With r2SCAN, we obtain for Cr3Si-type NiV3 (-2% uniaxial strain along [111]) a computed bandgap energy of 0.00 eV. When unstrained NiV3 (A15, Pm-3n) is measured, the band gap is 0 eV (a metal, no gap).
With LDA, we obtain for NbVBr6 in Fm-3m a computed bandgap energy of 0.00 eV.
Calculations on PdWV6 in Pmmm, no. 47 with SOGGA yield a computed bandgap energy of 0.00 eV.
With HSE06, we obtain for AlInCu2S2Se2 in P1, no. 1 (at 4.5 GPa) a computed bandgap energy of 1.99 eV.
With r2SCAN, we obtain for Bi2SbS2 in C2/m (+4.5% biaxial strain in the (001) plane, other dimensions held) a computed bandgap energy of 0.58 eV.
With r2SCAN, we obtain for Sc3MgO in Cmmm, no. 65 a computed bandgap energy of 0.00 eV.
Calculations on K2NaGeOF5 in I4mm (+0.75% biaxial strain in the (110) plane) with GW (G₀W₀@r2SCAN) yield a computed bandgap energy of 7.26 eV.
Calculations on HfSiO4 in I41/amd with DD-PBE0 yield a computed bandgap energy of 8.03 eV. In the lab, HfSiO4 (amorphous) shows a band gap of 6.0 eV.
Calculations on CuCo2Ca2 in Immm, no. 71 with rMS-RPBEl yield a computed bandgap energy of 0.00 eV.
With MGGAC, we obtain for YPt5 in Cm a computed bandgap energy of 0.00 eV.
With LDA, we obtain for TaAg2Al2Ge in I4/mmm a computed bandgap energy of 0.00 eV.
With HSE06, we obtain for ordered In0.625Ga0.375N in C222, no. 21 a computed bandgap energy of 1.32 eV.